Calculated properties

Q: What does LAK on r2SCAN geometries give for a Ga atom (bonded to 5 O; 3.70 Å from the defect) at interstitial H (charge -1; as a hydroxyl; nearest metals In at 2.1 Å, In at 2.4 Å, In at 2.4 Å, In at 2.7 Å and In at 2.8 Å) in amorphous indium gallium oxide with an atomic In:Ga ratio of 2:1 (remark: such values missed their lab check; a learned potential made the glass; the structure isn't a minimum in HSE06; it may ionize in a larger cell; metals trap two of the electrons, and in HSE06 such forms are almost never as stable as charge +1)?
A: The ⁷¹Ga quadrupole coupling constant (C_Q) is -26.9 MHz.

Task: estimate the HSE06 on r2SCAN geometries result for a Ga atom (bonded to 4 O; 3.45 Å from the defect) at an O vacancy holding one H (charge +1; as H on metal; the missing O was bonded to 1 In and 2 Ga; nearest metals Ga at 1.8 Å, Ga at 1.9 Å, In at 2.4 Å, Ga at 3.2 Å and Ga at 3.5 Å) in amorphous multicomponent oxide with In, Ga and Zn cations in a mole ratio of 1:4:1 (remark: such values missed their lab check; a learned potential made the glass).
Answer: ⁷¹Ga quadrupole coupling constant (C_Q) -14.2 MHz

Q: What does r2SCAN meta-GGA give for a Ga atom (bonded to 5 O; 3.54 Å from the defect) at an O vacancy (charge +2; the missing O was bonded to 1 In and 2 Ga; nearest metals In at 2.3 Å, Ga at 2.5 Å, Ga at 2.9 Å, Ga at 3.1 Å and Ga at 3.3 Å) in amorphous indium gallium oxide with an atomic In:Ga ratio of 1:5 (remark: such values missed their lab check; a learned potential made the glass; includes a lasting rearrangement of the glass)?
A: The ⁷¹Ga quadrupole coupling constant (C_Q) is 7.2 MHz and the asymmetry η_Q of the quadrupole coupling tensor is 0.87.

Task: estimate the HSE06 on r2SCAN geometries result for a Ga atom (bonded to 4 O; to 5 O without the defect; 2.28 Å from the defect) at interstitial H (charge -1; as a hydroxyl; nearest metals Ga at 2.3 Å, Ga at 2.6 Å, In at 2.6 Å, Ga at 2.6 Å and In at 2.7 Å) in amorphous indium gallium oxide with an atomic In:Ga ratio of 1:1 (remark: such values missed their lab check; a learned potential made the glass; metals trap two of the electrons, and in HSE06 such forms are almost never as stable as charge +1; includes a lasting rearrangement of the glass).
Answer: ⁷¹Ga quadrupole coupling constant (C_Q) 27.8 MHz

Task: estimate the r2SCAN meta-GGA result for a Ga atom (bonded to 5 O; 3.26 Å from the defect) at an O vacancy with one H 5.5 Å away (charge +1; as H on metal; the missing O was bonded to 1 In and 2 Ga; the metals nearest to the vacant site are Ga at 1.8 Å, Ga at 2.1 Å, In at 2.3 Å, Ga at 2.8 Å and Ga at 3.3 Å) in amorphous multicomponent oxide with In, Ga and Zn cations in a mole ratio of 2:3:1 (remark: such values missed their lab check; a learned potential made the glass).
Answer: ⁷¹Ga quadrupole coupling constant (C_Q) 16.7 MHz and asymmetry η_Q of the quadrupole coupling tensor 0.64

Q: What does LAK on r2SCAN geometries give for a Ga atom (bonded to 4 O; 3.28 Å from the defect) at an O vacancy (charge +2; the missing O was bonded to 2 Ga and 1 Zn; nearest metals Zn at 2.4 Å, Ga at 2.5 Å, Ga at 2.8 Å, Ga at 2.9 Å and Zn at 3.3 Å) in amorphous gallium zinc oxide with an atomic Ga:Zn ratio of 2:1 (remark: such values missed their lab check; a learned potential made the glass; the sign means little, as η is near 1)?
A: The ⁷¹Ga quadrupole coupling constant (C_Q) is -15.3 MHz.

Task: estimate the LAK on r2SCAN geometries result for a Ga atom (bonded to 4 O; 3.88 Å from the defect) at interstitial H (charge -1; as H on metal; nearest metals Zn at 1.7 Å, Zn at 1.7 Å, Ga at 3.1 Å, Ga at 3.2 Å and Ga at 3.4 Å) in amorphous gallium zinc oxide with an atomic Ga:Zn ratio of 1:1 (remark: such values missed their lab check; a learned potential made the glass; usually not the lowest form at this charge).
Answer: ⁷¹Ga quadrupole coupling constant (C_Q) 21.9 MHz

Task: estimate the HSE06 on r2SCAN geometries result for a Ga atom (bonded to 5 O; to 6 O without the defect; 3.03 Å from the defect) at interstitial H (charge -1; as a hydroxyl; nearest metals Ga at 2.4 Å, Ga at 2.5 Å, Ga at 2.6 Å, Ga at 2.6 Å and Ga at 2.9 Å) in glassy Ga₂O₃ (remark: such values missed their lab check; a learned potential made the glass; metals trap two of the electrons; includes a lasting rearrangement of the glass).
Answer: ⁷¹Ga quadrupole coupling constant (C_Q) 21.4 MHz

Task: estimate the r2SCAN meta-GGA result for a Ga atom (bonded to 5 O; 3.41 Å from the defect) at an O vacancy (charge 0; the missing O was bonded to 3 Ga; nearest metals Ga at 1.5 Å, Ga at 1.6 Å, Ga at 2.3 Å, Ga at 3.4 Å and Ga at 3.4 Å) in amorphous gallium zinc oxide with an atomic Ga:Zn ratio of 5:1 (remark: such values missed their lab check; a learned potential made the glass).
Answer: ⁷¹Ga quadrupole coupling constant (C_Q) 4.3 MHz and asymmetry η_Q of the quadrupole coupling tensor 0.23

Q: What does LAK on r2SCAN geometries give for a Ga atom (bonded to 4 O; 3.33 Å from the defect) at an O vacancy holding one H (charge -1; as H on metal; the missing O was bonded to 1 In and 2 Ga; nearest metals Ga at 1.9 Å, In at 2.0 Å, Ga at 2.5 Å, Zn at 2.7 Å and In at 3.1 Å) in amorphous multicomponent oxide with In, Ga and Zn cations in a mole ratio of 1:2:1 (remark: such values missed their lab check; a learned potential made the glass; metals trap two of the electrons, and in HSE06 such forms are almost never as stable as charge +1; includes a lasting rearrangement of the glass)?
A: The ⁷¹Ga quadrupole coupling constant (C_Q) is 18.2 MHz.

Task: estimate the r2SCAN meta-GGA result for a Ga atom (with a share of the trapped electrons; neighbours O at 1.91, 1.94 and 1.95 Å; nearest metal Zn at 2.42 Å; 1.6 Å from the defect) at an O vacancy with one H 2.8 Å away (charge -1; as H on metal; the missing O was bonded to 1 Ga and 2 Zn; the metals nearest to the vacant site are Zn at 1.5 Å, Ga at 1.6 Å, Zn at 1.9 Å, Zn at 3.2 Å and Zn at 3.5 Å) in amorphous gallium zinc oxide with an atomic Ga:Zn ratio of 1:5 (remark: such values missed their lab check; a learned potential made the glass; metals trap two of the electrons, and in HSE06 such forms are almost never as stable as charge +1).
Answer: ⁷¹Ga quadrupole coupling constant (C_Q) 24.2 MHz and asymmetry η_Q of the quadrupole coupling tensor 0.76

Task: estimate the r2SCAN meta-GGA result for a Ga atom (bonded to 4 O; 3.48 Å from the defect) at an O vacancy with one H 4.0 Å away (charge -1; as H on metal; the missing O was bonded to 2 In and 1 Ga; the metals nearest to the vacant site are Zn at 1.7 Å, In at 2.0 Å, In at 2.5 Å, Zn at 3.0 Å and Ga at 3.5 Å) in amorphous InGaZnO4 (cooled at 270 K/ps) (remark: such values missed their lab check; a learned potential made the glass; it may ionize in a larger cell; metals trap two of the electrons, and in HSE06 such forms are almost never as stable as charge +1).
Answer: ⁷¹Ga quadrupole coupling constant (C_Q) 19.4 MHz and asymmetry η_Q of the quadrupole coupling tensor 0.74

Task: estimate the HSE06 on r2SCAN geometries result for a Ga atom (bonded to 6 O; 3.65 Å from the defect) at interstitial H (charge -1; as H on metal; nearest metals Ga at 1.7 Å, In at 2.3 Å, Ga at 2.9 Å, Ga at 3.2 Å and In at 3.3 Å) in amorphous In-Ga oxide (In:Ga = 3:1) (remark: such values missed their lab check; a learned potential made the glass; usually not the lowest form at this charge).
Answer: ⁷¹Ga quadrupole coupling constant (C_Q) 13.1 MHz

Task: estimate the LAK on r2SCAN geometries result for a Ga atom (bonded to 4 O at 1.79 to 1.91 Å) in amorphous indium gallium oxide with an atomic In:Ga ratio of 1:2 (defect-free, quenched sample 4) (remark: such values missed their lab check; a learned potential made the glass).
Answer: ⁷¹Ga quadrupole coupling constant (C_Q) 15.4 MHz

Q: What does HSE06 on r2SCAN geometries give for a Ga atom (bonded to 4 O and 1 H; to 4 O without the defect; 1.92 Å from the defect) at interstitial H (charge -1; as H on metal; nearest metals Ga at 1.7 Å, Ga at 1.9 Å, Ga at 2.8 Å, Ga at 2.9 Å and In at 3.3 Å) in amorphous multicomponent oxide with In, Ga and Zn cations in a mole ratio of 3:2:1 (remark: such values missed their lab check; a learned potential made the glass; usually not the lowest form at this charge)?
A: The ⁷¹Ga quadrupole coupling constant (C_Q) is 16.5 MHz.